First-principles data

Formula & Space group & Case & Theory & Remark & Result & expt. \\
\hline
ScAsO$_{3}$ & Pnma & (001) surface plane & r2SCAN meta-GGA & - & surface energy γ 0.3 J/m2 & - \\
MgZnBe2Te4 & P21 & - & a search for surface states (r2SCAN+rVV10) & may differ on a face or cut of like energy & theoretical surface electronic gap from a semilocal exchange-correlation functional 2.35 eV & - \\
BaBe13 & Fm-3c & - & DFT (PBEsol) & - & theoretical energy gap 0.0 eV & - \\
KNa$_{7}$GdGa$_{5}$Ge$_{6}$O$_{24}$(BH$_{4}$)$_{2}$ & P1 & - & r2SCAN meta-GGA & - & modulus of rigidity 17 GPa; modulus of elasticity 46 GPa & - \\
Ca$_{4}$Sb$_{6}$O$_{13}$ & Amm2 & - & a calculation of effective masses (r2SCAN on HSE06's structure, without spin-orbit coupling) & - & energy separation between the CBM and the opposite-spin conduction band edge 0.00 eV; vertical energy gap from the conduction band edge to the next band up 1.24 eV; smallest separation ΔE$_{min}$ to the next band for near-edge hole states 0.38 eV; hole effective mass in the lightest direction 0.73 mₑ; m$_{h}$* along the heaviest direction 41.58 mₑ; abs(E$_{v}$↑ − E$_{v}$↓) 0.00 eV & - \\
TiPt$_{6}$Zn & P4/mmm & - & r2SCAN meta-GGA & - & modulus of rigidity 98 GPa; modulus of elasticity 259 GPa & - \\
Be$_{3}$Al$_{2}$N$_{4}$ & P6$_{3}$/mmc & - & HSE06 hybrid DFT & - & theoretical energy gap 5.4 eV & - \\
LiDyO2 & Pnma & - & r2SCAN+rVV10 & 4f moments left out & total magnetic moment per atom 0.0 μ_B/atom & - \\
MnAl$_{2}$O$_{5}$ & C2/c & - & r2SCAN meta-GGA & - & total magnetic moment per atom 0.0 μ_B/atom & - \\
Li$_{6}$Mg$_{2}$Cd$_{3}$ZnTe$_{6}$Br$_{6}$ & Pm & - & r2SCAN meta-GGA & - & theoretical E$_{g}$^dir 1.91 eV & - \\
KLuO$_{2}$ & P6$_{3}$/mmc & (0001) surface plane & r2SCAN+rVV10 & - & ionisation potential from a semi-local functional 1.22 eV; electron affinity χ from a semilocal functional -3.04 eV & - \\
LaPtCu$_{4}$ & F$\bar{4}$3m & (211) surface plane & r2SCAN meta-GGA & - & surface energy γ 1.3 J/m2 & - \\
Zr$_{2}$InN & P6$_{3}$/mmc & - & r2SCAN meta-GGA & - & ρ$_{calc}$ 7.40 g/cm³; decomposition energy ΔE$_{d}$ (compound minus competing phases) -18 meV atom⁻¹; atomization energy per atom 5.87 eV atom⁻¹; Fermi-level density of states 0.40 per eV per atom & density = 7.53 g/cm³ (hexagonal, X-ray density) \\
Zn$_{2}$GaO$_{2}$N & Cmc2$_{1}$ & (010) surface plane & RPBE & - & H adsorption energy (RPBE) 0.19 eV; DFT-RPBE OH adsorption energy 1.22 eV; RPBE ΔΔE_ads (H − OH) -1.03 eV & - \\
Sc$_{3}$ZrAs$_{4}$ & Pm$\bar{3}$m & - & r2SCAN meta-GGA & - & ρ$_{calc}$ 5.36 g/cm³; decomposition energy ΔE$_{d}$ (compound minus competing phases) 3 meV atom⁻¹; atomization energy per atom 5.18 eV atom⁻¹; Fermi-level density of states 0.23 per eV per atom & - \\
SnGe4Si & P42/n & (101) surface & r2SCAN+rVV10 & - & surface energy γ 1.0 J/m2 & - \\
BaCuAl & P2$_{1}$3 & (100) surface plane & r2SCAN meta-GGA & - & vacuum work function 2.8 eV & - \\
Cm$_{2}$MoO$_{6}$ & P2/c & - & r2SCAN+U & - & O₂ evolution overvoltage 0.80 V; ΔG_O* − ΔG_OH* 2.03 eV; Gibbs free energy of OH adsorption 1.81 eV; absolute deviation of the OH* → O* reaction free energy from 1.6 eV 0.43 eV & - \\
Be$_{4}$Te$_{3}$Se & I$\bar{4}$2m & H$_{\mathrm{i}}$ center & r2SCAN+rVV10, against HSE06's band edges & - & donor energy level below the bottom of the conduction band 1.85 eV; acceptor ionization energy 0.89 eV; trap depth of the deepest defect level, relative to the nearest band edge 0.89 eV; H⁺ interstitial formation energy at the valence band edge 1.47 eV & - \\
BaMgCu & P4/nmm & - & r2SCAN meta-GGA & - & K$_{0}$ 15 GPa & - \\
Ti$_{24}$N$_{31}$ & Cmmm & - & r2SCAN meta-GGA & - & weighted surface energy γ̄ (Wulff shape) 0.28 J/m2; fractional area of the dominant set of symmetry-equivalent faces on the Wulff polyhedron 84 %; equilibrium crystal shape (ECS) flatness 9.52; degree of elongation of the equilibrium particle shape 1.21; sphericity of the Wulff shape 0.42 & - \\
Ga$_{3}$Al$_{4}$SbAs$_{6}$ & C2 & H$_{\mathrm{i}}$ center & the study of a defect (r2SCAN, against HSE06's band edges) & - & defect formation energy E$_{f}$ (E$_{F}$ at midgap, most favorable chemical potentials) 1.65 eV & - \\
Ba$_{2}$LuSi$_{2}$O$_{2}$S$_{4}$F$_{3}$ & P4/mmm & - & PBEsol, at the ground state's structure & - & predicted Ce³⁺ 5d level position below the host CBM 1.06 eV & - \\
W$_{4}$Te$_{11}$SeO$_{48}$ & P$\bar{1}$ & (1$\bar{1}$1) surface plane & r2SCAN meta-GGA & - & surface energy γ 1.2 J/m2 & - \\